Computed values

According to DFT (r2SCAN), BaBi2O6Zr [R-3] has a lowest zone-centre optic mode frequency (negative when imaginary) of 56.35 cm-1, a mean electronic dielectric constant ε_∞ of 4.627, a polarization-averaged long-wavelength refractive index of 2.151 and a Δn (n_e − n_o) of -0.030.
At the DFT (r2SCAN) level, Cs2LiGaF6 [Fm-3m] shows a lowest zone-centre optic mode frequency (negative when imaginary) of -71.27 cm-1, a mean electronic dielectric constant ε_∞ of 2.331, a polarization-averaged long-wavelength refractive index of 1.527 and a Δn (n_e − n_o) of 0.000.
According to DFT (r2SCAN), Hg3MgSeTe3 [R3m] (-0.8% biaxial strain in the (0001) plane) has a lowest zone-centre optic mode frequency (negative when imaginary) of 15.68 cm-1.
According to MACE-MPA-0 (machine-learned potential), La2MgY [P4mm] (-1.6% biaxial strain in the (001) plane) has a lowest zone-centre optic mode frequency (negative when imaginary) of 62.36 cm-1.